DD-r2SCAN run on beta-silicon nitride, As_N defect, N site surrounded by 3 Si atoms averaging 1.74 Å away, m_tot(q = +1) = 1 μB, m_tot(q = 0) = 0 μB, q = +1 not in its ground-state configuration (remark: one charge is never the lowest (negative U); such values missed their lab check) finished: spectral width of the emission at T = 0 K (e⁻ capture, initial q = +1) = 0.57 eV
HISS run on wurtzite gallium nitride in P63mc, Mo_i defect, total magnetic moment 0 μB for q = +4 and 1 μB for q = +3, metastable configuration at q = +3 (remark: a lower electronic state was found; an unsure charge correction; such values missed their lab check) finished: spectral width of the emission at T = 0 K (e⁻ capture, initial q = +4) = 0.46 eV
r2SCAN run on 4H-silicon carbide, Ti_Si-V_C associate, hk configuration, C(h) and Si(k) sites, total magnetic moment 1 μ_B for q = +1 and 0 μ_B for q = 0 (remark: the spin is unsure; a lower electronic state was found; such values missed their lab check) finished: spectral width of the emission at T = 0 K (e⁻ capture, initial q = +1) = 0.36 eV, PL band width W(0 K) for hole capture by the 0 state = 0.37 eV
HSE06 run on monoclinic HfO2 in P21/c, As on O's site, on the O site with 3 Hf neighbours at a mean 2.08 Å, net spin 1 μB at charge 0 and 0 μB at charge -1 (remark: one charge is never the lowest (negative U); the host also self-traps holes; such values missed their lab check) finished: PL band width W(0 K) for hole capture by the -1 state = 0.49 eV
HISS run on diamond cubic silicon in Fd-3m, Al_Si-Au_Si associate, μ_tot(q = +1) = 1 μB, μ_tot(q = 0) = 2 μB (remark: the spin is unsure; such values missed their lab check) finished: spectral width of the emission at T = 0 K (e⁻ capture, initial q = +1) = 0.10 eV
DD-r2SCAN run on monoclinic zirconia, Te_O defect, O sublattice position coordinated by 4 Zr atoms, mean separation 2.21 Å, total spin magnetization 0 μB (charge state +4), 1 μB (charge state +3) (remark: it has rearranged away from the named sites; one charge is never the lowest (negative U); an unsure charge correction; the host also self-traps holes; such values missed their lab check) finished: PL band width W(0 K) for hole capture by the +3 state = 0.56 eV
HISS run on α-quartz SiO2 in P3221, interstitial C, net spin 1 μB at charge -1 and 0 μB at charge -2 (remark: such values missed their lab check) finished: PL band width W(0 K) for hole capture by the -2 state = 0.73 eV
r2SCAN run on hexagonal lanthanum oxide, V_O defect, O sublattice position coordinated by 6 La atoms, mean separation 2.73 Å, total spin magnetization 0 μB (charge state 0), 1 μB (charge state -1) (remark: one charge is never the lowest (negative U); one charge would lose its carrier to a band; the host also self-traps holes; such values missed their lab check) finished: PL band width W(0 K) for hole capture by the -1 state = 0.46 eV
HSE06 run on beta-gallium oxide, V_O-H_i associate, O site surrounded by 4 Ga atoms averaging 2.01 Å away, m_tot(q = +3) = 0 μB, m_tot(q = +2) = 1 μB, q = +2 not in its ground-state configuration (remark: one charge is never the lowest (negative U); the pair isn't bound at some charges; the host also self-traps holes; such values missed their lab check) finished: PL band width W(0 K) for hole capture by the +2 state = 0.45 eV